DFT results

Task: estimate the MACE-MPA-0 (machine-learned potential) result for Mo2RhC (P63/mmc).
Answer: lowest Γ-point phonon frequency excluding acoustic modes (imaginary reported as negative) 67.66 cm-1

Task: estimate the GGA-PBEsol result for K2TeBr4 (I4/mmm, no. 139).
Answer: compression modulus 11 GPa

Task: estimate the r²SCAN result for Sc6AlSn (P4/mmm, no. 123).
Answer: D(E) averaged from about 0.2 eV below to about 0.2 eV above EF 1.725 states/eV per atom

Task: estimate the rVV10 result for Au3SF2 (Immm, no. 71) ([100] axis strained uniaxially by +0.8%).
Answer: D(E) averaged from about 0.2 eV below to about 0.2 eV above EF 0.274 states/eV per atom, strain energy 0.185 meV/atom and uniaxial normal stress (compression negative) 0.459 GPa